First-principles data

## ordered Sn0.5Ge0.5 [R-3m], (11-20) face, 6.6 Å film, hydrogen-capped
PBE results
E_vac − E_VBM: 4.7 eV